Simulation summary

Formula  System  Method  Remark  Result
clean copper (111) surface  bis(cyclopentadienyl)ruthenium adsorbed on a full inhibitor layer of acetic acid (bound by AcOH → C2H3O2* + ½ H2; 6.7 per nm²), less one molecule per cell,, supercell area of 1.48 nm²  r2SCAN+rVV10  -  closest approach of the molecule's Ru to any inhibitor H atom 3.10 Å; h(Ru) of the precursor above the uppermost heavy atom of the unperturbed layer 2.6 Å; total Bader charge of the adsorbed molecule 0.02 e
a-InGaZnO4  In atom (bonded to 6 O; 2.30 Å from the defect) at an O vacancy (charge 0; the missing O was bonded to 1 In and 2 Ga; nearest metals Ga at 1.6 Å, Ga at 1.8 Å, In at 2.3 Å, Zn at 2.9 Å and Zn at 3.0 Å)  LAK on r2SCAN geometries  such values missed their lab check, which had only other elements; a learned potential made the glass; the sign means little, as η is near 1  ¹¹⁵In quadrupole coupling C_Q (eQV_zz/h) -188 MHz
gas-phase ion-pair dissociation e⁻ + SiHClI2 → SiHClI⁺ + I⁻ + e⁻  -  ωB97M-V//ωB97X-D3(BJ)  not checked against measurements  thermochemical threshold at 0 K 7.59 eV
CH3C(CH)CH2 adsorbate on W(110)  -  rev-vdW-DF2  this method missed its lab check  formation energy (reference species: CH4(g), H2(g)) 1.66 eV
BHCl2 adsorbed on Ru(0001)  -  optB88-vdW//rev-vdW-DF2  the same calculation in rev-vdW-DF2 missed its lab check on binding energies  harmonic ΔG_ads at 200 °C, 10 Pa -0.73 eV; harmonic ΔG_ads at 300 °C, 10 Pa -0.47 eV; harmonic ΔG_ads at 400 °C, 10 Pa -0.21 eV
the gas-phase reaction InBr3(thf) → InBr3 + THF  thf: tetrahydrofuran  PBE0-D3(BJ)  -  In-O bond distance to the departing ligand in the reactant complex 2.241 Å; total Wiberg-Mayer bond order to the dissociating ligand 0.30; inverse compliance constant of the breaking bond 88 N/m; Bader fragment charge of the leaving ligand before dissociation 0.08 e; non-ZPE-corrected dissociation energy to fragments in their unrelaxed geometries 119 kJ/mol
gaseous Fe(CO)2  name: dicarbonyliron  ωB97M-V without VV10//ωB97X-D3(BJ)  not checked against measurements  isotropic static electronic polarizability 13.8 Å^3
NbCl5 adsorbed on hydroxylated monoclinic ZrO2(-111), with 4.5 bridging OH per nm²  coverage 0.75 per nm², intact  ωB97M-V//r2SCAN+rVV10  not checked against measurements; a bond of the surface opens  ΔE_ads (negative means binding) -3.17 eV
pre-reaction complex of the gas-phase silylation GaF3 + Si2H6 → Ga(SiH3)F2 + SiH3F  multiplicity = 1  ωB97X-D3(BJ)  -  Si–F distance (bond formed in the reaction) 3.08 Å; Mayer bond index of the Si-F bond that the reaction creates 0.03
the reaction Ta(N(CH3)2)4(NH)* → Ta(HN(CH3)2)(N(CH3)2)3N* on N-terminated ε-TaN(10-11)  -  RPBE//rev-vdW-DF2  -  activation barrier relative to the adsorbed reactant 0.52 eV
Mo(110) slab with a p(2×1) array of O adatoms in threefold-coordinated hollows (½ monolayer)  surface O atom (bonded to 3 Mo, and to S of the adsorbate; 0.2 Å above the adsorbate-free surface's top heavy atom) beside reacted SF6 (split into F3S (on O) and 3 × F (on Mo)), surface concentration Γ = 0.89 nm⁻²  r2SCAN ΔSCF on r2SCAN+rVV10 geometries  its lab check passed, but had no case like this; other products may be lower  binding energy E_b of the oxygen 1s level with respect to the Fermi energy after calibration to one experimental line 531.21 eV
SiH3I on Ni-terminated delta-Ni2Si(100) (axes b < a < c)  -  detailed balance with unit sticking on r2SCAN+rVV10//rev-vdW-DF2  the same calculation in rev-vdW-DF2 missed its lab check on binding energies  desorption rate constant at 200 °C, log10(k/s⁻¹) -10.8; desorption rate constant at 300 °C, log10(k/s⁻¹) -6.0; desorption rate constant at 400 °C, log10(k/s⁻¹) -2.7